Calculated properties

low-density a-InGaZnO4 model with ρ = 4.75 g·cm⁻³, In atom (bonded to 4 O; 3.61 Å from the defect) at interstitial H (charge -1; as H on metal; nearest metals Ga at 1.7 Å, Zn at 1.7 Å, Zn at 3.4 Å, In at 3.6 Å and Zn at 3.6 Å)
functional: LAK on r²SCAN geometries
remark: such values missed their lab check, which had only other elements; a learned potential made the glass; usually not the lowest form at this charge
¹¹⁵In quadrupolar coupling constant C_Q: 367 MHz

gas-phase dissociation ZnMe(OEt) → ZnMe + OEt
functional: PBE0-D3(BJ)//ωB97X-D3(BJ)
remark: not checked against measurements; a structure keeps a stray imaginary mode
0 K bond dissociation energy: 3.49 eV

CF2 on fluorinated cubic bixbyite In2O3(111) with F_br at 3.4 nm⁻², non-dissociative adsorption, θ = 0.56 nm⁻²
functional: rev-vdW-DF2//r²SCAN+rVV10
remark: not checked against measurements; electrons probably enter the slab's conduction band, so it's sensitive to the cell and method; at best metastable, as a reacted form is lower in r2SCAN+rVV10; a bond of the surface opens
E_ads (negative for stable adsorption): -2.85 eV

m-phase HfO2 (P21/c) with a tin content of 12.5% of all cations, zero stress, one Hf28Sn4O64 special quasirandom structure (SQS)
functional: r²SCAN+rVV10
remark: not checked against measurements
bulk modulus (Voigt–Reuss–Hill average): 185 GPa
VRH shear modulus: 96 GPa

the reaction 4 MoOCl3(g) + 8 HCOOH(g) → Mo(s) + 3 MoCl4(g) + 8 CO2(g) + 4 H2(g) + 4 H2O(g)
functional: r²SCAN+rVV10//rev-vdW-DF2
remark: this method missed its lab check, putting depositions too far uphill
ΔE_el for the reaction: -0.04 eV
free energy change of the reaction at 200 °C, 1 bar of each gas: -4.31 eV
free energy change of the reaction at 300 °C, 1 bar of each gas: -5.04 eV
free energy change of the reaction at 400 °C, 1 bar of each gas: -5.77 eV

Cu at the coincidence interface of Rh(111) with bcc Ta(110), area per solute 0.75 nm², surface cell ratio 6:5, relative rotation 19.5°, residual Ta strain -0.4% / -2.4%
functional: DFT-PBEsol
remark: the same calculation in r2SCAN missed its lab check; an idealized interface, with no sites tried inside the Ta; the conductor would break within itself first
solute-induced change in the work of separation per solute atom in the Rice-Wang model, solute on the Rh side after fracture (negative = embrittling): -0.23 eV

α-cristobalite SiO2 (101) with silanol number α_OH = 4.9 nm⁻² (single silanols), Hf atom (in C9H17HfN2O3; bonded to 2 N and C, and to 2 O of the surface) of the adsorbed product of the step O-Hf(C5H5)(NMe2)2* + O3 → O-Hf(NMe2)2(C5H5O3)* (earlier: HfCp(NMe2)3 binds at O-H and loses NMe2 as HNMe2), θ = 0.61 nm⁻²
functional: PBEsol ΔSCF on r²SCAN+rVV10 geometries
remark: not checked against measurements; the product may have lower forms; less sure for a transition metal in a compound
Hf 4f7/2 core-level shift relative to Hf bonded to 3 N and 5 C in gas-phase HfCp(NMe2)3: 1.01 eV

3C-SiC in F-43m, Ni on Si's site, charge +2, no free-carrier scattering, 1e20 defects/cm³, 300 K, relaxation-time approximation
functional: PBEsol (partly with r²SCAN force constants) + T-matrix and Boltzmann transport
remark: the same calculation in r2SCAN missed its lab check on dopants that give free carriers; the defect's scattering is probably a little low; may not be converged in the phonon mesh; from a small supercell, whose images affect the defect strongly
frequency below which phonons carry 50% of the heat: 2.9 THz
phonon mean free path Λ corresponding to a normalized cumulative thermal conductivity of 50%: 950 nm

bare GaAs(110), surface As atom (bonded to 3 Ga, and to Si of the adsorbate; 0.4 Å below the adsorbate-free surface's top heavy atom) beside reacted SiH2Cl2 (split into ClH2Si (on As) and Cl (on Ga)), coverage 0.74 per nm²
functional: PBEsol ΔSCF on r²SCAN+rVV10 geometries
remark: its lab check passed, but had no case like this; its calibration, in a metal, may not carry over; other products may be lower
As 3d5/2 core-electron binding energy (CEBE) from the adsorbate-free substrate's vacuum level on a scale anchored to one measured line: 46.24 eV

bare Ru(0001) surface, W atom (in Cl3OW; bonded to O and 3 Cl, and to 2 Ru of the surface) of reacted WOCl4 (split into Cl3OW (on Ru) and Cl (on Ru)), θ = 0.99 nm⁻²
functional: r²SCAN+rVV10
remark: other products may be lower
W–O bond length: 1.76 Å
minimum W–Cl bond length: 2.29 Å
length of the longest tungsten–chlorine bond: 2.68 Å
shortest W–Ru bond length to the surface: 2.44 Å
largest W(adsorbate)–Ru(surface) bond distance: 2.79 Å
height h above the top non-H atom of the adsorbate-free slab: 2.1 Å

Ge(110), with one H on each top Ge atom, etch step (*Ge)(*GeH)GeF2 + HF(g) + H2O(g) → (*Ge)GeF3 + *GeH2 + H2O(g) (HF breaking the Ge-Ge chain bond, with H2O as the proton's relay; once the site has reacted with 1 HF), 1.36 nm² cell
functional: RPBE//r²SCAN+rVV10
remark: r2SCAN+rVV10 missed its lab check on barriers
activation energy from the adsorbed state: 1.90 eV
E(TS) − E(separated reactants): 1.47 eV
backward activation energy E_a,b (adsorbed products as reference): 0.91 eV

amorphous Al2O3 with 7.2 OH/nm², reaction [C6H5S]* + MoCl5 → Cl* + [C6H5S]MoCl4 at a full inhibitor layer of benzenethiol (bound by PhSH + OH* → C6H5S* + H2O; 2.7 per nm²), less one molecule per cell,, lateral cell area 1.11 nm², under 10 Pa of gas
functional: transition-state theory on optB88-vdW//r²SCAN+rVV10
remark: not checked against measurements; an unconfirmed saddle; one patch of a glass that a learned potential made; the slab has a lower form; with estimated vibrations
lg(r_net / s⁻¹) per site, competing pathways excluded, T = 250 °C: 4.1
lg(r_net / s⁻¹) per site, competing pathways excluded, T = 400 °C: 4.1
lg(r_net / s⁻¹) per site, competing pathways excluded, T = 550 °C: 3.9

CoSi2(111) without adsorbates, its outer trilayer consisting of one Co plane between two Si planes, I atom (bonded to Co and Si of the surface) of reacted HI (split into I (on Co and Si) and H (on Co)), θ = 0.91 nm⁻²
functional: r²SCAN ΔSCF on r²SCAN+rVV10 geometries
remark: its lab check passed, but had no case like this; other products may be lower
I 3d5/2 core-level binding energy relative to E_F (calibrated against one experimental peak): 619.30 eV

gaseous Hf(NH2)2(NMe2), name: diamido(dimethylamido)hafnium
functional: ωB97X-D3(BJ)
zero point energy (ZPE): 3.526 eV

oxidative addition IrCl(CO)2(g) + SiH2Cl2(g) → IrH(SiHCl2)Cl(CO)2(g)
functional: ωB97X-D3(BJ)
entropy of reaction at 298 K and 1 bar: -171.5 J/(mol K)
change in zero-point energy on reaction: 3.4 kJ mol⁻¹

otherwise clean InP(001)-2×4 with mixed dimers, reaction H2(g) + CH3* → H* + CH4(g) (exchange with a surface group; the molecule's H atom bonds to the surface group's C atom, and the rest of the molecule stays on the surface) at a surface In atom, a neighbouring P bears H, 2.77 nm² cell
functional: rev-vdW-DF2//r²SCAN+rVV10
remark: not checked against measurements
activation energy from the adsorbed state: 1.82 eV
apparent activation energy (TS relative to the separated reactants): 1.77 eV
energy barrier of the reverse surface reaction, from adsorbed products: 2.28 eV

bare Ir(111) surface, Ti atom (in I2Ti; bonded to 2 I, and to 4 Ir of the surface) of reacted TiI4 (split into I2Ti (on Ir) and 2 × I (on Ir)), θ = 0.98 nm⁻²
functional: r²SCAN ΔSCF on r²SCAN+rVV10 geometries
remark: not checked against measurements; other products may be lower; less sure for a transition metal in a compound
core-level Ti 2p3/2 binding-energy shift (relative to Ti bonded to 4 I in gaseous titanium tetraiodide, after adding the adsorbate-free surface's work function): -3.16 eV
initial-state part of the Ti 2p3/2 shift (relative to Ti bonded to 4 I in gaseous titanium tetraiodide, after adding the adsorbate-free surface's work function): -0.76 eV
final-state (screening) part of the Ti 2p3/2 shift (relative to Ti bonded to 4 I in gaseous titanium tetraiodide, after adding the adsorbate-free surface's work function): -2.40 eV

[Cu(C2H3N3)2]+ in water, linear, singlet, ligand bound by 2 ring N, protonated at ring N ×2; ligand, in any protonation state: 1,2,4-triazole
functional: ωB97M-V/SMD//B3LYP-D4 with no outer waters
Cu–ligand Wiberg bond order (ring N donor): 0.27

ScNi2 in Fd-3m, r2SCAN structure
functional: r²SCAN + Boltzmann transport with a constant mean free path
remark: this method missed its lab check; the bands' parts of the mean Hall coefficient nearly cancel, so unequal scattering could change even its sign
effective carrier density derived from the magnitude of the averaged Hall coefficient at 295 K: 12.1 ×10²² cm⁻³
Hall mobility per nm of mean free path at 295 K: 0.369 cm² V⁻¹ s⁻¹

WSi2 in I4/mmm, free-standing 0.44 nm diameter [001] nanowire, 9 atoms per repeat, as W3Si6, 300 K, current along the wire
functional: RPBE on rescaled r²SCAN geometries
remark: not checked against measurements; partly reconstructed from the ideal cut
ballistic conductance G_b: 1.52 G₀
ballistic conductance per unit area: 0.744 ×10¹⁵ S/m²
(G_bal/A)/(G_bal/A)_bulk: 5.22
bulk-normalized conductivity (CRTA, same τ as bulk): 4.38
relative contribution of the majority spin channel to the total ballistic conductance: 33 %

hydroxylated monoclinic HfO2(-111), with 2.3 terminal OH and 2.3 bridging OH per nm², C atom (bonded to 3 H and N; one of 10 alike) of intact adsorbed Ta(NMe2)5, coverage 0.76 per nm²
functional: PBEsol ΔSCF on r²SCAN+rVV10 geometries
remark: not checked against measurements; at best metastable, as a reacted form is lower
core-level C 1s binding-energy shift (relative to C bonded to 3 H and N in gaseous Ta(NMe2)5): -0.66 eV

pristine W(110) surface, reaction Mo(CO)6 → Mo(CO)5* + CO* (dissociative adsorption), surface supercell of 1.13 nm²
functional: rev-vdW-DF2//r²SCAN+rVV10
remark: r2SCAN+rVV10 missed its lab check on barriers; a barrierless path may exist; a lower path may exist
activation energy from the adsorbed state: -0.04 eV
apparent activation energy (TS relative to the separated reactants): -4.48 eV
barrier for the reverse reaction: 0.64 eV
overall energy barrier (largest rise from any state to a later one): 0.00 eV

polar orthorhombic Hf0.5Zr0.5O2 (space group Pca2_1) with 6.25% of the cations replaced by Ca and 12.5% by Nb, zero stress, one Hf13Zr13Nb4Ca2O64 special quasirandom structure (SQS)
functional: r²SCAN+rVV10
crystal volume per cation-sublattice site: 33.53 Å3
average anion off-centring along the polar direction, relative to the fluorite sites: 0.284 Å

gaseous Rh(Me-amd)(C2H4), name: (N,N'-dimethylacetamidinato)(ethylene)rhodium
functional: B2GP-PLYP-D3(BJ)//ωB97X-D3(BJ)
remark: not checked against measurements
AIE: 6.53 eV
EA_adiab: 0.71 eV
vertical detachment energy (VDE) of the anion: 1.69 eV

wurtzite GaN with B on 12.5% of the cation sites, stress-free, one quasi-random Ga42B6N48 cell, single domain
functional: DFT (LDA)
remark: the same calculation in r2SCAN+rVV10 missed its lab check; functionals disagree widely
piezoelectric strain coefficient d33: 1.8 pm/V
d33,f (clamped film, along c): 1.24 pm/V

Al(N(CH3)2)Br2/Al3Ta(110) (Al-terminated)
functional: rev-vdW-DF2
remark: this method missed its lab check
adsorption energy (negative values indicate binding): -2.83 eV
reaction energy of formation from solid aluminum and the gases HBr, CH4, NH3 and H2: -3.35 eV

gas-phase dissociation SiCl(OMe)⁻ → SiCl⁻ + OCH3
functional: ωB97M-V//ωB97X-D3(BJ)
remark: not checked against measurements
D(0 K): 4.04 eV

gaseous ZrHF, name: fluorohydridozirconium
functional: ωB97M-V without VV10//ωB97X-D3(BJ)
remark: not checked against measurements
isotropic static electronic polarizability: 12.4 Å3

Ruddlesden-Popper Ba3Hf2O7, (001) film at 0% biaxial strain, space group I4/mmm, the ideal Ruddlesden-Popper cell's axes a ≤ b, single domain at 0 K and fixed strain
functional: DFT (LDA)
remark: not checked against measurements
out-of-plane dielectric constant between fields of ±1 MV/cm: 22.4
P_ind normal to the film (E = 1 MV/cm): 1.89 μC/cm²
dielectric energy storage density under a field of 1 MV/cm perpendicular to the film: 0.94 J/cm³

gaseous GeHF3, name: trifluorogermane
functional: binary-encounter-Bethe (BEB) theory on Hartree-Fock orbitals with an ωB97M-V threshold
σ_max (total electron-impact ionization): 5.51 Å²

organosilicate glass (SiCOH) with 25% of the bridging O atoms replaced by CH2 (Si32C16O48H32 supercell), reaction Si-O + H2 → Si-H + H-O of one molecule with one Si-O bond, attack at the Si of one SiO4 unit, 1.63 Å bond taken as typical, leaving O shared by 2 Si with a bridging angle of 144°
functional: r²SCAN on r²SCAN+rVV10 geometries
remark: the same calculation in r2SCAN+rVV10 missed its lab check on reaction energies; the glass is a bond-switching model
ΔE_rxn (vs. free molecule + empty glass, negative = favourable): 1.60 eV

In in I4/mmm, No. 139, body-centred tetragonal structure, in tension along [001], other stresses relaxed
functional: DFT (r2SCAN)
remark: in r2SCAN the structure is unstable, or nearly so, even before it's strained
true tensile stress at 15% strain: 2.56 GPa
true tensile stress at 17.5% strain: 2.93 GPa
true tensile stress at 20% strain: 3.28 GPa
true tensile stress at 22.5% strain: 3.61 GPa
true tensile stress at 25% strain: 3.88 GPa
true tensile stress at 27.5% strain: 4.12 GPa